With HISS, we obtain for interstitial hydrogen near the interfaces of SiO2 on the polar basal faces of 4H-SiC (2.0 Å into the amorphous SiO2 from interface 2, the C face, (000-1), of 4H-SiC against SiO2, bonded to 1 O at charge +1, bonded to 1 C at charge -1) (remark: one site in one model; a metastable level in HSE06; the H stays a proton, with its electrons on the stack's own atoms; its depth differs with its charge; the same calculation in HSE06 missed its lab check) an ε(0/-1) − E_VBM, 4H-SiC of 1.70 eV.